First-principles data

Within DFT-r2SCAN, Li₂BiIrO₆ in R3 is found to have a quadrupole coupling size (Ir) of 54.1 MHz and a highest NQR line (Ir) of 27.0 MHz.
La₂PdAu in Amm2 was studied in DFT-r2SCAN, where its quadrupole coupling size (Au) equals 203 MHz and its highest NQR line (Au) equals 102 MHz.
Within r2SCAN + spin-orbit coupling, hole-type charge carriers in barium orthogermanate in P2₁/c is found to have a highest power factor over relaxation time (600 K) of 8.8 ×10¹⁰ W/(m K² s) and a highest power factor over relaxation time (900 K) of 11 ×10¹⁰ W/(m K² s).
tetragonal BaWO₄(001) with a monoclinic BiSe₂(100) overlayer was studied in r2SCAN+rVV10 with HSE06 band edges, where its valence offset (film less substrate) equals 3.35 eV and its conduction offset (film less substrate) equals -2.17 eV.